Simulation summary

DFT (r2SCAN) run on HfCo4Ge6 [I-42m], (100) facet, 9.2 Å thick film finished: work function = 4.54 eV
rVV10 run on Be2H3BO5 [P1], isolated sheet, 2L (remark: doubtful) finished: work function = 2.59 eV
DFT (PBEsol) run on Co2AuCuSn4 [P-3m1], (10-10) surface, 7.0 Å film finished: work function = 4.30 eV
HSE12s run on Ti4WGe3 [I4/mcm], (101) facet, 9.0 Å thick film finished: work function = 3.96 eV
AM05 run on LaPdAg2In4 [R-3m], (10-10) facet, 6.7 Å thick film finished: work function = 3.65 eV
DFT (PBEsol) run on Ti6SnSb2 [P-62m], (10-10) surface, 18.6 Å film finished: work function = 3.97 eV
DFT (r2SCAN) run on Y2Pt6P [R-3m], (0001) facet, 17.0 Å thick film finished: work function = 4.74 eV
r2SCAN+SOC run on LaPt2Ge [Pnma], (110) facet, 7.7 Å thick film finished: work function = 3.63 eV
HSEsol run on CuPd6AuSn4 [P-3m1], (10-10) surface, 3.9 Å film finished: work function = 4.61 eV
DFT (r2SCAN) run on BaRh2Ge2 [I4/mmm], (101) facet, 11.8 Å thick film finished: work function = 4.12 eV
DFT (r2SCAN) run on Cu2RhSe4 [P2/m], (001) surface, 17.1 Å film finished: work function = 5.18 eV
WC run on CrPd2Au6 [C2/m], (010) facet, 6.0 Å thick film (remark: not the ground state) finished: work function = 4.90 eV
hybrid DFT (HSE06) run on MnPdNiGa [I-4m2], (100) facet, 3.8 Å thick film finished: work function = 4.21 eV
r2SCAN+SOC run on Sc4AsTe4 [C2/m], (010) surface, 4.0 Å film finished: work function = 4.13 eV
hybrid DFT (HSE06) run on Mg5Rh4Ga2 [P-1], (001) surface, 22.4 Å film finished: work function = 4.33 eV
r2SCAN+SOC run on LaYPdCu [F-43m], (110) surface, 7.5 Å film finished: work function = 2.97 eV
r2SCAN+D4 run on Ag2In [Pnma], (001) surface, 13.2 Å film finished: work function = 4.20 eV
DFT (r2SCAN) run on VW2CN2 [P-6m2], (11-20) facet, 7.1 Å thick film finished: work function = 4.76 eV
HISS run on SrCo2Ga2 [I4/mmm], (100) facet, 8.3 Å thick film finished: work function = 3.67 eV
DFT (r2SCAN) run on Zr3NbN3 [Cmcm], (001) facet, 4.6 Å thick film finished: work function = 2.95 eV
hybrid DFT (HSE06) run on Ta5Sn, (010) slab, approximately 14 Å thick, {110} in cubic notation finished: work function = 5.11 eV
r2SCAN+D3(BJ)-ATM+SOC run on Mg2Y [I41/amd], (001) facet, 20.6 Å thick film finished: work function = 3.01 eV
hybrid DFT (HSE06) run on Ba3Zn4Ge2 [C2/m], (110) facet, 16.5 Å thick film finished: work function = 3.10 eV
BEEF-vdW run on Co2Cu2Al [I4/mmm], (001) surface, 21.3 Å film finished: work function = 4.69 eV
hybrid DFT (HSE06) run on HfFePtAl [F-43m], (110) facet, 8.7 Å thick film (remark: doubtful) finished: work function = 4.62 eV
DFT (r2SCAN) run on Sc2TiZn3 [P4/mmm], (110) facet, 6.9 Å thick film finished: work function = 3.99 eV
DFT (r2SCAN) run on RuGaO4, (001) slab, t_film ≈ 8 Å, surface ∥ parent {101}_tet, S replacing the outermost O finished: work function = 5.64 eV
r2SCAN+SOC run on HfTa4Si3 [I4/mcm], (101) facet, 9.0 Å thick film finished: work function = 4.12 eV
HISS run on HfZrCuSi4, (001) slab, thickness: approx. 7 Å, indexing: ordered cell finished: work function = 4.32 eV
DFT (PBEsol) run on ZrAgAl [P-62m], (10-10) facet, 11.7 Å thick film finished: work function = 3.79 eV
hybrid DFT (HSE06) run on FeCo6Ga3 [P21/m], (010) facet, 4.0 Å thick film finished: work function = 4.39 eV
DFT (r2SCAN) run on Ru4PdSi5 [P4/mmm], (110) facet, 6.2 Å thick film finished: work function = 4.92 eV